formula & symmetry & case & functional & remark & result \\
\hline
Hf₃Ir₁₀Ta₃ & P2/m & - & PBEsol & - & V/N 15.7 Å3/atom \\
BaIrO₅ & P1̄ & - & PBEsol & - & V/N 13.5 Å3/atom \\
(001) Co₄GaSe₈ surface & F4̄3m & thickness t = 10.0 Å & vdW-DF3-opt1 & doubtful: it includes the strain energy of another functional's geometry & surface energy per unit area 0.45 J m⁻² \\
Sc9Al3N2 & P-3m1 & - & HSE06 & - & mean density of states in a window of roughly ±0.4 eV centred on EF 0.659 states/eV per atom \\